Hf4SiC2S (space group P-6m2, no. 187) | rSCAN | cell volume per atom 15.2 Å^3/atom
Ba3Eu3Ca2Mg4 (space group I4/mmm, no. 139) | MACE-MPA-0 (machine-learned potential) (remark: not the ground state) | cell volume per atom 40.7 Å^3/atom
Sc3RhGa2 (space group P4/mmm, no. 123) | DFT (PBEsol) | cell volume per atom 17.5 Å^3/atom
GaAl4N2As3 (space group R3m, no. 160) | PET-MAD-S 1.6 (machine-learned potential) | cell volume per atom 17.4 Å^3/atom